Calculated properties

According to r2SCAN on r2SCAN+rVV10 geometries, a C atom (bonded to 3 H and N; one of 2 alike) of intact adsorbed 1,3-dimethylimidazol-2-ylidene on Mo(110), with half a layer of O in threefold hollows (2×1) (coverage 0.89 per nm²) has an atoms-in-molecules (AIM) charge on C in the ground state of 0.32 e, an atoms-in-molecules (AIM) charge on C with the core vacancy present and its charge counted of -0.79 e, a core-hole-induced increase in the adsorbate's Bader electron count (overestimates CT) of 0.39 and a spread of initial-state C 1s binding-energy shifts over like sites (maximum minus minimum) of 0.14 eV.
At the r2SCAN on r2SCAN+rVV10 geometries level, a C atom (in C7H6O; bonded to 3 C) of reacted benzaldehyde (inserted into a surface Si-O bond) on dehydrated amorphous SiO2 with strained, exposed Si sites and 1.4 free OH/nm² (adsorption density 0.69 nm⁻²) (remark: one small patch, and a learned potential made the glass; the surface is metastable, as it has a lower form; other products may be lower) shows an atoms-in-molecules (AIM) charge on C in the ground state of 0.01 e, an atoms-in-molecules (AIM) charge on C with the core vacancy present and its charge counted of -1.21 e and a core-hole-induced increase in the adsorbate's Bader electron count (overestimates CT) of 0.12.
According to r2SCAN on r2SCAN+rVV10 geometries, a C atom (bonded to H, N and 2 C; C-N 1.44 Å, C-C 1.52 Å) of intact adsorbed SiH3(NiPr2) on clean (0001) surface of ruthenium (adsorption density 0.99 nm⁻²) (remark: at best metastable, as a reacted form is lower) has an atoms-in-molecules (AIM) charge on C in the ground state of 0.45 e, an atoms-in-molecules (AIM) charge on C with the core vacancy present and its charge counted of -0.68 e and a core-hole-induced increase in the adsorbate's Bader electron count (overestimates CT) of 0.50.
According to r2SCAN on r2SCAN+rVV10 geometries, a C atom (bonded to H and 2 C) of intact adsorbed acetylacetone (enol) on clean AlN(10-10) slab (adsorption density 1.08 nm⁻²) (remark: at best metastable, as a reacted form is lower) has an atoms-in-molecules (AIM) charge on C in the ground state of 0.03 e, an atoms-in-molecules (AIM) charge on C with the core vacancy present and its charge counted of -1.22 e and a core-hole-induced increase in the adsorbate's Bader electron count (overestimates CT) of 0.21.
According to r2SCAN on r2SCAN+rVV10 geometries, a C atom (bonded to 3 H and C; C-C 1.53 Å; 0.6 Å above the adsorbate-free surface's top heavy atom) of intact adsorbed GaEt3 on InGaZnO4 (amorphous, bare surface) (adsorption density 0.86 nm⁻²) (remark: one small patch, and a learned potential made the glass; partly dissociated, with a bond stretched by over 18%; at best metastable, as a reacted form is lower) has an atoms-in-molecules (AIM) charge on C in the ground state of -0.05 e, an atoms-in-molecules (AIM) charge on C with the core vacancy present and its charge counted of -1.13 e and a core-hole-induced increase in the adsorbate's Bader electron count (overestimates CT) of 0.09.
At the r2SCAN on r2SCAN+rVV10 geometries level, a C atom (in C4H10N; bonded to 2 H, N and C; one of 2 alike) of reacted SiH3(NEt2) (split into SiH3 (on Si) and C4H10N (on Si)) on unpassivated silicon (100) in the p(2×2) tilted-dimer structure (adsorption density 0.85 nm⁻²) (remark: other products may be lower) shows an atoms-in-molecules (AIM) charge on C in the ground state of 0.48 e, an atoms-in-molecules (AIM) charge on C with the core vacancy present and its charge counted of -0.73 e and a core-hole-induced increase in the adsorbate's Bader electron count (overestimates CT) of 0.14.
According to r2SCAN on r2SCAN+rVV10 geometries, a C atom (in C3H9Si; bonded to 3 H and Si; one of 3 alike) of the adsorbed product of the step O-H* + SiMe3(NMe2) → O-SiMe3* + HNMe2 on hydroxylated h-La2O3(0001) with 10.0 OH nm⁻² (adsorption density 0.83 nm⁻²) (remark: one of several forms of this termination; the surface is metastable, as it has a lower form; the product may have lower forms; a little less sure, as it converged slowly) has an atoms-in-molecules (AIM) charge on C with the core vacancy present and its charge counted of -1.40 e and a core-hole-induced increase in the adsorbate's Bader electron count (overestimates CT) of 0.10.
At the r2SCAN on r2SCAN+rVV10 geometries level, a C atom (in C2H5; bonded to 3 H and C, and to W of the surface) of reacted GaEt3 (split into C4H10Ga (on W) and C2H5 (on W)) on bare W(110) (coverage 0.88 per nm²) (remark: other products may be lower) shows an atoms-in-molecules (AIM) charge on C in the ground state of -0.05 e, an atoms-in-molecules (AIM) charge on C with the core vacancy present and its charge counted of -1.10 e and a core-hole-induced increase in the adsorbate's Bader electron count (overestimates CT) of 0.62.
According to r2SCAN on r2SCAN+rVV10 geometries, a C atom (bonded to 3 H and Si; one of 6 alike) of intact adsorbed SiMe3(NHSiMe3) on pristine (-111) facet of m-ZrO2 (adsorption density 0.75 nm⁻²) (remark: at best metastable, as a reacted form is lower) has an atoms-in-molecules (AIM) charge on C in the ground state of -0.77 e, an atoms-in-molecules (AIM) charge on C with the core vacancy present and its charge counted of -1.38 e, a core-hole-induced increase in the adsorbate's Bader electron count (overestimates CT) of 0.11 and a spread of initial-state C 1s binding-energy shifts over like sites (maximum minus minimum) of 0.62 eV.
At the r2SCAN on r2SCAN+rVV10 geometries level, a C atom (in C13H17HfO; bonded to 3 H and O) of the adsorbed product of the step N-H* + Hf(MeCp)2Me(OMe) → N-Hf(MeCp)2(OMe)* + CH4 on NH2/NH-terminated β-Si3N4(0001) with 6.0 NH2 nm⁻² and 6.0 NH nm⁻² (adsorption density 0.67 nm⁻²) (remark: the product may have lower forms) shows an atoms-in-molecules (AIM) charge on C in the ground state of 0.56 e, an atoms-in-molecules (AIM) charge on C with the core vacancy present and its charge counted of -0.55 e and a core-hole-induced increase in the adsorbate's Bader electron count (overestimates CT) of 0.10.
According to r2SCAN on r2SCAN+rVV10 geometries, a C atom (bonded to H, O and 2 C) of intact adsorbed AlMe2(OiPr) on amorphous HfO2 with a surface OH density of 6.7 nm⁻² (adsorption density 0.84 nm⁻²) (remark: one small patch, and a learned potential made the glass) has an atoms-in-molecules (AIM) charge on C in the ground state of 0.57 e, an atoms-in-molecules (AIM) charge on C with the core vacancy present and its charge counted of -0.55 e and a core-hole-induced increase in the adsorbate's Bader electron count (overestimates CT) of 0.13.
At the r2SCAN on r2SCAN+rVV10 geometries level, a C atom (bonded to H and 2 C; one of 5 alike) of intact adsorbed aniline on amorphous Al2O3 with a surface OH density of 7.2 nm⁻² (adsorption density 0.90 nm⁻²) (remark: one small patch, and a learned potential made the glass; the surface is metastable, as it has a lower form) shows an atoms-in-molecules (AIM) charge on C in the ground state of 0.17 e, an atoms-in-molecules (AIM) charge on C with the core vacancy present and its charge counted of -1.23 e, a core-hole-induced increase in the adsorbate's Bader electron count (overestimates CT) of 0.08 and a spread of initial-state C 1s binding-energy shifts over like sites (maximum minus minimum) of 0.17 eV.